Tl2CS3 in C2/c | r2SCAN+rVV10 | field gradient Vzz (Tl) -10.2 ×10²¹ V/m² | field gradient's asymmetry (Tl) 0.70 | field gradient Vzz (C) 2.53 ×10²¹ V/m² | field gradient's asymmetry (C) 0.08
Ag3CuF6 in R-3 | r²SCAN | log moment slope with log volume 0.32 | hydrostatic bulk modulus 50.4 GPa
NbRhAs in Pnma | r²SCAN | formation energy -0.66 eV/atom
Sc4AuC2S in P-6m2 | r²SCAN | mean interband ε2 from 800 to 2500 nm 8.5